First-principles data

formula; system; theory; remark; result
initially clean HfN(100) after adsorption of 29.4 F atoms per nm²; periodic surface cell, 0.81 nm² in area; r²SCAN+rVV10; "a rebuilt layer, which a real surface needn't reach; the slab may be too thin"; "Bader charge before modification (mean), lifted surface Hf bonded to 4 added F 2.04 e; mean Bader charge after the modification, lifted surface Hf bonded to 4 F of the added atoms 2.61 e; average length of the intact Hf–N back bonds before surface modification (lifted surface Hf bonded to 4 added F) 2.262 Å; Hf–N bond length following modification, averaged over the intact back bonds of raised surface Hf bonded to 4 added F 2.225 Å"
AlN(0001), with three F for every four top Al atoms, after replacing 1.0 N per nm² by 3 F each; periodic surface cell, 1.00 nm² in area; r²SCAN+rVV10; "a rebuilt layer, which a real surface needn't reach; the polar slab has an unscreened field"; "mean QTAIM (Bader) atomic charge in the starting surface, surface Al subsequently bonded to 1 added F 2.52 e; post-modification mean Bader charge of surface Al bound to 1 added F 2.55 e; mean bond distance ⟨r⟩ before surface treatment for the surviving backbonds to F and N of a surface Al atom to which the treatment attaches 1 new F 1.928 Å; avg. length of intact Al–F/Al–N back bonds, after modification, surface Al with 1 added F 1.885 Å"